{"formula": "GaAlO3", "sg": "R3c", "xc": "r2SCAN meta-GGA", "density [g/cm³]": 5.32, "energy above competing phases [meV/atom]": 14, "cohesive energy [eV/atom]": 5.67}